Calculated properties

Task: estimate the HSE06 on r2SCAN+rVV10 geometries result for monoclinic (P21/c) Hf0.5Zr0.5O2 with Ti on 6.25% of the cation sites (clamped to the polar phase's (001) plane at +3% biaxial strain, in its own lowest orientation, one quasi-random Hf15Zr15Ti2O64 cell) (remark: not checked against measurements).
Answer: computed band gap (counting any defect levels) 4.68 eV

Task: estimate the r2SCAN+rVV10 result for the etch step (*Ge)2(*SiH)GeH + H2O2(g) → (*Ge)(*SiH)GeH(OH) + *Ge(OH) (H2O2 breaking the Ge-Ge back bond) on Si0.5Ge0.5(100)-(2×1), with one H on each dimer atom (1.22 nm² cell) (remark: this method missed its lab check on barriers; a higher saddle may lie on the way; a lower path may exist; a structure isn't fully relaxed; one random arrangement of the alloy; other bonds change too; the etchant has already bound at the start; the saddle covers only part of the step; the saddle may be that of another motion).
Answer: energy barrier of the back reaction from an intermediate 5.41 eV

Task: estimate the PBEsol result for a step kink (step edge ∥ [011]) on the (100) surface of Cu (Fm$\bar{3}$m, No. 225) (modeled as a stepped and kinked (11 $\bar{2}$ 1) surface, not reconstructed, inter-kink distance = 7.6 Å, terrace width = 9.3 Å) (remark: the same calculation in r2SCAN+rVV10 missed its lab check; not converged with the slab's thickness or the k-mesh).
Answer: kink formation energy E$_{k}$ 136 meV, average thermal kink spacing estimated at 25 °C for non-interacting kinks 26 nm, average thermal kink spacing estimated at 200 °C for non-interacting kinks 3.8 nm and average thermal kink spacing estimated at 400 °C for non-interacting kinks 1.6 nm

Task: estimate the rev-vdW-DF2 result for tetragonal ZrH$_{2}$.
Answer: energy change on transforming this structure into a Fm$\bar{3}$m polymorph 0.009 eV/atom

Task: estimate the ωB97M-V//ωB97X-D3(BJ) result for gas-phase OH elimination from Zr(OH)⁺ leaving bare Zr⁺ (remark: not checked against measurements; an atom's spin-orbit lowering may be too small).
Answer: fragmentation energy at 0 K 5.53 eV

Task: estimate the r2SCAN + one-dimensional multiphonon theory with HSE06 coupling result for Be on Si's site in alpha-quartz SiO2 (P3221) (net spin 1 μB at charge +1 and 0 μB at charge 0) (remark: the same atoms are lower as another defect; the spin is unsure; from an extrapolated curve; such values missed their lab check badly, and real capture can be far faster).
Answer: hole capture cross section by direct multiphonon emission at 300 K for the defect in charge state 0 2.8e-17 cm²

Q: What does harmonic transition-state theory on rev-vdW-DF2 give for the elementary step Al(CH$_{3}$)* → Al* + CH$_{3}$* on the (211) surface of rhodium (remark: this method missed its lab check on barriers)?
A: The log10 of the forward rate constant in s⁻¹ at 200 °C is 8.2, the log10 of the forward rate constant in s⁻¹ at 300 °C is 8.8, the log10 of the forward rate constant in s⁻¹ at 400 °C is 9.3 and the log10 k$_{b}$ (s⁻¹ per site, unit coverages) at 300 °C is 8.8.

Q: What does r2SCAN give for C interstitial at the asymmetric Σ75 (3 $\bar{4}$ 0)/(2 $\bar{1}$1 10) grain boundary in bcc Mo (52.2°) (140 sites prescreened with a machine-learned potential, this one at rank 87 from the most stable, 0.67 solute atoms per square nanometre) (remark: not checked against measurements)?
A: The energy of segregation from the most favorable bulk Mo site (negative for exothermic segregation) is -0.60 eV.

Task: estimate the r2SCAN + SOC result for TiPt8 (I4/mmm) (remark: not checked against measurements).
Answer: squared Drude plasma frequency (ħω_p)² along a 21.4 eV² and squared Drude plasma frequency (ħω_p)² along c 27.0 eV²

Task: estimate the HSE06 result for substitutional Cu on the Te site in freestanding 2H-MoTe$_{2}$ monolayer.
Answer: most stable charge state for E$_{F}$ at midgap 0.00 e, upper limit of the stable charge-state range 1 e and most negative thermodynamically stable charge -1 e

Q: What does r2SCAN+rVV10 give for wurtzite AlN with Y on 16.7% of the cation sites ((0001) film at -1% biaxial strain, one quasi-random Al40Y8N48 cell, uniform polarization reversal through the layered hexagonal structure) (remark: not checked against measurements)?
A: The switching barrier E$_{b}$ is 466.0 meV per formula unit and the total energy change on polarization reversal with the dopant configuration frozen is 6.4 meV per formula unit.

Q: What does harmonic transition-state theory on rev-vdW-DF2 give for conversion of the ring species cyclo[CH$_{2}$CH$_{2}$CH$_{2}$CH$_{2}$CH$_{2}$CH$_{2}$]* to cyclo[CH$_{2}$CH$_{2}$CH$_{2}$CH$_{2}$CH$_{2}$CH]* with release of H* onto Ir(111) (remark: this method missed its lab check on barriers)?
A: The log10 of the forward rate constant in s⁻¹ at 200 °C is 7.1, the log10 of the forward rate constant in s⁻¹ at 300 °C is 8.2, the log10 of the forward rate constant in s⁻¹ at 400 °C is 8.9, the log10 k$_{b}$ (s⁻¹ per site, unit coverages) at 300 °C is 7.0 and the log10 of the reactive sticking coefficient at 300 °C is -1.0.

Task: estimate the HSE06 result for V_O–F complex near the a-HfO$_{2}$/a-InGa$_{3}$Zn$_{2}$O$_{8}$ interface (within non-crystalline HfO$_{2}$, 5.8 Å from interface no. 1) (remark: one site in one model).
Answer: total spin magnetic moment (q = +1) 0.00 Bohr magnetons, nearest-neighbor distance of the F atom, to Hf, charge state +1 2.089 Å and IAO charge of the F atom, charge state +1 -0.49 e

Q: What does r2SCAN give for an O atom (of a hydroxyl; neighbours Ga at 1.89 Å (which has 5 O), Ga at 1.90 Å (5 O); H at 1.004 Å; 1.0 Å from the defect) at interstitial H (charge +1; as a hydroxyl; nearest metals Zn at 2.4 Å, Ga at 2.6 Å, Ga at 2.6 Å, Zn at 2.8 Å and Zn at 2.8 Å) in a-GaZnO (Ga:Zn = 5:1) (remark: not checked against measurements; a learned potential made the glass; without the cell's charged background, about 0.2 eV higher per unit of positive charge; with the core hole its sign may differ)?
A: The initial-state ΔBE(O 1s) vs. the O mean in the defect-free film is 0.21 eV and the ΔE$_{B}$(O 1s, initial state) with respect to the same site in the defect-free cell is 1.11 eV.

Q: What does PBEsol (partly with r2SCAN force constants) + T-matrix and Boltzmann transport give for a substitutional Ba dopant in C (Fd$\bar{3}$m, No. 227) (neutral defects at 1e20 cm⁻³) (remark: the same calculation in r2SCAN missed its lab check; from a small supercell, whose images affect the defect strongly)?
A: The k$_{L}$ (T = 200 K) is 519 W/(m·K), the k$_{L}$ (T = 400 K) is 344 W/(m·K) and the k$_{L}$ (T = 600 K) is 315 W/(m·K).

Q: What does RPBE on rescaled rev-vdW-DF2 geometries give for Mo in place of one Si atom in the top plane of the Si-terminated MnP-type RhSi(011) surface (b < a < c setting) (remark: the same calculation in rev-vdW-DF2 missed its lab check on pure metals; magnetic, but relaxed without spin)?
A: The substitutional formation energy E$_{form}$ (Mo supplied by solid molybdenum, Si removed to solid silicon) is 3.23 eV.